| Formula | Space group | Case | Functional | Remark | Result |
|---|---|---|---|---|---|
| CuI-V | - | temperature: 300, bands: hse06, doping: 19 | r2SCAN's bands fitted to HSE06's (with spin-orbit coupling) | - | HSE06+SOC band gap of the bands used (negative for band overlap) 2.58 eV |
| Sr3O2(O2) | Imm2 | - | DFT (r2SCAN) | without LO-TO splitting | highest phonon wavenumber at q = 0 (without LO–TO splitting) 1003 cm-1 |